Simulation summary

LaScSi (I4/mmm, #139)
functional: PBEsol
formation energy: -0.64 eV/atom

VN (P-62m)
functional: PBE
density of states at the Fermi level: 0.312 states/eV per atom
energy relative to the WC type structure: 152.3 meV/atom

ScBi$_{2}$S$_{4}$I (P4/mmm, #123)
functional: PET-MAD-S 1.6 (machine-learned potential)
remark: without LO-TO splitting
highest zone-center phonon frequency: 280 cm-1

GeMoO$_{5}$ (Pmn2$_{1}$, #31)
functional: PBEsol
volume: 12.2 Å³/atom

In2Sb2Se3Te3, sheet
functional: PBE
remark: doubtful
work function: 5.41 eV

Zn$_{2}$GaAl$_{3}$O$_{8}$ (Cm, #8), +2% uniaxial strain along [010]
functional: PBEsol
remark: doubtful
hole mass (harmonic mean over directions): 1.468 m_e

Hf$_{3}$SnO$_{8}$ (Cmmm, #65)
functional: PBEsol
remark: without LO-TO splitting
highest zone-center phonon frequency: 680 cm-1

TaNbAs$_{2}$ (Pmm2, #25)
functional: r²SCAN
density: 10.05 g/cm³
mean distance to the nearest neighbour: 2.623 Å
lattice constant a: 3.420 Å
lattice constant b: 3.455 Å
lattice constant c: 11.84 Å
mean distance from the As site to its 6 nearest neighbours: 2.623 Å

Ga$_{2}$NP (P3m1, #156), -1.5% biaxial strain in the (0001) plane
functional: PET-OMat-S (machine-learned potential)
energy relative to the unstrained cell: 4.859 meV/atom
mean in-plane stress, positive in tension: -3.246 GPa

In$_{4}$P$_{2}$NSb (R3m, #160), +1% biaxial strain in the (0001) plane, other dimensions held
functional: PBEsol
density of states within about 0.2 eV of the Fermi level: 0.128 states/eV per atom
energy relative to the unstrained cell: 1.957 meV/atom
mean in-plane stress, positive in tension: 1.352 GPa

Al$_{2}$O$_{3}$ (R$\bar{3}$, #148)
functional: SevenNet-0 (machine-learned potential)
formation energy: -2.99 eV/atom
observed: Al2O3 (α, R-3c): formation enthalpy = -1669.8 kJ/mol, or -3.4613 eV/atom (298 K)

Hg$_{2}$SeTe (P3m1, #156)
functional: r²SCAN
volume: 32.7 Å³/atom